DFT results

amorphous SiO$_{2}$ surface carrying 4.1 × 10¹⁴ OH/cm², band of the O-H stretch of hydrogen-bonded OH bonded to Ru and Si (one mode per cell) at the reacting site before the step O-H* + O-Ru(C5H5)* → (O)2Ru* + CpH (earlier: RuCp2 binds at O-H and loses Cp as CpH), 1.5 nm² cell by rev-vdW-DF2 (remark: not checked against measurements; one small patch, and a learned potential made the glass) → I$_{IR}$ per cell (E ⊥ surface) 2.6 km/mol
(110)-oriented silicon with hydrogen surface termination outside the reaction site, band of the scissor of SiH2 bonded to Cl and Ge (one mode per cell) at the reacting site before the step SiH2Cl* → SiH* + HCl(g) (at two bonded surface atoms (Ge-SiH2Cl and Ge-H)), 1.3 nm² cell by r2SCAN+rVV10 (remark: not checked against measurements) → I$_{IR}$ per cell (E ⊥ surface) 4.2 km/mol